Computed values

rSCAN predicts that monoclinic Li$_{5}$TaO$_{5}$ [C2/m] (-1.6% uniaxial strain parallel to [100]) has a calculated E$_{g}$ of 4.28 eV. HSE06@PBE gives hexagonal InAlO$_{3}$ [P6$_{3}$/mmc] a calculated E$_{g}$ of 3.74 eV. HSE06 predicts that HgZnSe2 [P63mc] (on the lattice of HgZnS2) has a calculated E$_{g}$ of 0.79 eV. HSE06 predicts that tetragonal Cd$_{2}$SSe [P$\bar{4}$m2] has a calculated E$_{g}$ of 1.81 eV. HSE06@PBE predicts that trigonal Hg$_{3}$Zn$_{5}$S$_{8}$ [P3m1] ((0001) in-plane biaxial strain of +3%) has a calculated E$_{g}$ of 1.44 eV. LDA gives GdLaSi4 [I-4m2] a calculated E$_{g}$ of 0.00 eV. PBEsol predicts that TiVSi2 [Immm] has a calculated E$_{g}$ of 0.00 eV. AM05 predicts that CSi7 [Pm] has a calculated E$_{g}$ of 0.00 eV. rSCAN gives C3Si [P-4m2] (+2% biaxial strain in the (001) plane) a calculated E$_{g}$ of 2.01 eV. WC predicts that orthorhombic FeCoNi$_{2}$ [Pmm2] ((010) in-plane biaxial strain of +0.8%) has a calculated E$_{g}$ of 0.00 eV. r2SCAN+SOC gives hexagonal zirconium monotelluride [P$\bar{6}$m2] ((0001) in-plane biaxial strain of -0.75%) a calculated E$_{g}$ of 0.00 eV. HSEsol gives HfZrTi2Se8 [Pmm2] a calculated E$_{g}$ of 0.47 eV.